{"compound": "Rh2SbAs", "space_group": "Pmn21", "method": "r2SCAN meta-GGA", "interband imaginary permittivity ε″ at 0.5 eV": 40, "interband imaginary permittivity ε″ at 0.75 eV": 30, "interband imaginary permittivity ε″ at 1 eV": 20, "interband imaginary permittivity ε″ at 1.25 eV": 23, "interband imaginary permittivity ε″ at 1.5 eV": 20, "interband imaginary permittivity ε″ at 2 eV": 22}
{"compound": "Zr4BiSbP2", "space_group": "P-6m2", "method": "r2SCAN meta-GGA", "interband imaginary permittivity ε″ at 3 eV": 19, "interband imaginary permittivity ε″ at 5 eV": 8.6}
{"compound": "TaRh3Zn2", "space_group": "P4/mmm", "method": "r2SCAN meta-GGA", "interband imaginary permittivity ε″ at 0.5 eV": 49, "interband imaginary permittivity ε″ at 0.75 eV": 50, "interband imaginary permittivity ε″ at 1 eV": 37, "interband imaginary permittivity ε″ at 1.25 eV": 34, "interband imaginary permittivity ε″ at 1.5 eV": 26, "interband imaginary permittivity ε″ at 2 eV": 17}
{"compound": "MoCoP2", "space_group": "P63/mmc", "method": "r2SCAN meta-GGA", "interband imaginary permittivity ε″ at 3 eV": 17, "interband imaginary permittivity ε″ at 5 eV": 11}
{"compound": "La2IrSi2", "space_group": "C2/m", "method": "r2SCAN meta-GGA", "interband imaginary permittivity ε″ at 0.5 eV": 50, "interband imaginary permittivity ε″ at 0.75 eV": 34, "interband imaginary permittivity ε″ at 1 eV": 24, "interband imaginary permittivity ε″ at 1.25 eV": 20, "interband imaginary permittivity ε″ at 1.5 eV": 20, "interband imaginary permittivity ε″ at 2 eV": 15}
{"compound": "CaIrAuGa2", "space_group": "P4/nmm", "method": "r2SCAN meta-GGA", "interband imaginary permittivity ε″ at 3 eV": 6.9, "interband imaginary permittivity ε″ at 5 eV": 5.9}
{"compound": "BaAgAu2", "space_group": "R-3m", "method": "r2SCAN meta-GGA", "interband imaginary permittivity ε″ at 0.5 eV": 7.6, "interband imaginary permittivity ε″ at 0.75 eV": 14, "interband imaginary permittivity ε″ at 1 eV": 28, "interband imaginary permittivity ε″ at 1.25 eV": 27, "interband imaginary permittivity ε″ at 1.5 eV": 23, "interband imaginary permittivity ε″ at 2 eV": 12}
{"compound": "Ca3Zn2Ge2", "space_group": "C2/m", "method": "r2SCAN meta-GGA", "interband imaginary permittivity ε″ at 0.5 eV": 16, "interband imaginary permittivity ε″ at 0.75 eV": 11, "interband imaginary permittivity ε″ at 1 eV": 13, "interband imaginary permittivity ε″ at 1.25 eV": 12, "interband imaginary permittivity ε″ at 1.5 eV": 11, "interband imaginary permittivity ε″ at 2 eV": 20}
{"compound": "MnRh2Ga3", "space_group": "P4/mmm", "method": "r2SCAN meta-GGA", "interband imaginary permittivity ε″ at 0.5 eV": 64, "interband imaginary permittivity ε″ at 0.75 eV": 46, "interband imaginary permittivity ε″ at 1 eV": 35, "interband imaginary permittivity ε″ at 1.25 eV": 32, "interband imaginary permittivity ε″ at 1.5 eV": 24, "interband imaginary permittivity ε″ at 2 eV": 15}
{"compound": "MgAu2Sn", "space_group": "Cmcm", "method": "r2SCAN meta-GGA", "interband imaginary permittivity ε″ at 0.5 eV": 108, "interband imaginary permittivity ε″ at 0.75 eV": 93, "interband imaginary permittivity ε″ at 1 eV": 77, "interband imaginary permittivity ε″ at 1.25 eV": 46, "interband imaginary permittivity ε″ at 1.5 eV": 33, "interband imaginary permittivity ε″ at 2 eV": 17}
{"compound": "SrPdAg3", "space_group": "P21/m", "method": "r2SCAN meta-GGA", "interband imaginary permittivity ε″ at 0.5 eV": 72, "interband imaginary permittivity ε″ at 0.75 eV": 46, "interband imaginary permittivity ε″ at 1 eV": 40, "interband imaginary permittivity ε″ at 1.25 eV": 25, "interband imaginary permittivity ε″ at 1.5 eV": 17, "interband imaginary permittivity ε″ at 2 eV": 8.3}
{"compound": "LaPdAl4", "space_group": "Cmcm", "method": "r2SCAN meta-GGA", "interband imaginary permittivity ε″ at 3 eV": 14, "interband imaginary permittivity ε″ at 5 eV": 7.3}
{"compound": "LaAu2Zn", "space_group": "Pnma", "method": "r2SCAN meta-GGA", "interband imaginary permittivity ε″ at 0.5 eV": 83, "interband imaginary permittivity ε″ at 0.75 eV": 66, "interband imaginary permittivity ε″ at 1 eV": 46, "interband imaginary permittivity ε″ at 1.25 eV": 34, "interband imaginary permittivity ε″ at 1.5 eV": 28, "interband imaginary permittivity ε″ at 2 eV": 18}
{"compound": "Y6RuRh5", "space_group": "Cmmm", "method": "r2SCAN meta-GGA", "interband imaginary permittivity ε″ at 0.5 eV": 74, "interband imaginary permittivity ε″ at 0.75 eV": 48, "interband imaginary permittivity ε″ at 1 eV": 33, "interband imaginary permittivity ε″ at 1.25 eV": 19, "interband imaginary permittivity ε″ at 1.5 eV": 14, "interband imaginary permittivity ε″ at 2 eV": 9.3}
{"compound": "Sr2Ag3Au2", "space_group": "C2/m", "method": "r2SCAN meta-GGA", "interband imaginary permittivity ε″ at 3 eV": 4.6, "interband imaginary permittivity ε″ at 5 eV": 4.2}
{"compound": "Fe5Cu", "space_group": "Cmmm", "method": "r2SCAN meta-GGA", "interband imaginary permittivity ε″ at 0.5 eV": 45, "interband imaginary permittivity ε″ at 0.75 eV": 26, "interband imaginary permittivity ε″ at 1 eV": 30, "interband imaginary permittivity ε″ at 1.25 eV": 22, "interband imaginary permittivity ε″ at 1.5 eV": 17, "interband imaginary permittivity ε″ at 2 eV": 17}
{"compound": "HfZrRh", "space_group": "Cmcm", "method": "r2SCAN meta-GGA", "interband imaginary permittivity ε″ at 0.5 eV": 78, "interband imaginary permittivity ε″ at 0.75 eV": 51, "interband imaginary permittivity ε″ at 1 eV": 30, "interband imaginary permittivity ε″ at 1.25 eV": 23, "interband imaginary permittivity ε″ at 1.5 eV": 25, "interband imaginary permittivity ε″ at 2 eV": 27}
{"compound": "Ti3Nb", "space_group": "P63/mmc", "method": "r2SCAN meta-GGA", "interband imaginary permittivity ε″ at 3 eV": 19, "interband imaginary permittivity ε″ at 5 eV": 8.3}
{"compound": "VMo5Cr4", "space_group": "P4/mmm", "method": "r2SCAN meta-GGA", "interband imaginary permittivity ε″ at 0.5 eV": 39, "interband imaginary permittivity ε″ at 0.75 eV": 39, "interband imaginary permittivity ε″ at 1 eV": 59, "interband imaginary permittivity ε″ at 1.25 eV": 45, "interband imaginary permittivity ε″ at 1.5 eV": 38, "interband imaginary permittivity ε″ at 2 eV": 34}
{"compound": "LaScTe2", "space_group": "R-3m", "method": "r²SCAN+rVV10", "interband imaginary permittivity ε″ at 3 eV": 3.9, "interband imaginary permittivity ε″ at 5 eV": 8.5}
{"compound": "SrCa2AlO", "space_group": "P4/mmm", "method": "r2SCAN meta-GGA", "interband imaginary permittivity ε″ at 0.5 eV": 5.3, "interband imaginary permittivity ε″ at 0.75 eV": 3.1, "interband imaginary permittivity ε″ at 1 eV": 4.5, "interband imaginary permittivity ε″ at 1.25 eV": 4.3, "interband imaginary permittivity ε″ at 1.5 eV": 5.0, "interband imaginary permittivity ε″ at 2 eV": 9.4}
{"compound": "Hf2NbC2", "space_group": "C2/c", "method": "r2SCAN meta-GGA", "interband imaginary permittivity ε″ at 0.5 eV": 47, "interband imaginary permittivity ε″ at 0.75 eV": 29, "interband imaginary permittivity ε″ at 1 eV": 22, "interband imaginary permittivity ε″ at 1.25 eV": 18, "interband imaginary permittivity ε″ at 1.5 eV": 17, "interband imaginary permittivity ε″ at 2 eV": 14}
{"compound": "Ca2Rh5Si4", "space_group": "Fmmm", "method": "r2SCAN meta-GGA", "interband imaginary permittivity ε″ at 3 eV": 8.3, "interband imaginary permittivity ε″ at 5 eV": 6.2}
{"compound": "ZrNbP", "space_group": "Pnma", "method": "r2SCAN meta-GGA", "interband imaginary permittivity ε″ at 3 eV": 14, "interband imaginary permittivity ε″ at 5 eV": 12}